When CaCu₂ (P6/mmm) is calculated with r2SCAN, the quadrupole coupling size (Cu) is 20.4 MHz and the highest NQR line (Cu) is 10.2 MHz.